Calculated properties

Mg₃O₁₁Ta₆ in No. 164
functional: r²SCAN
heat of formation: -2.68 eV per atom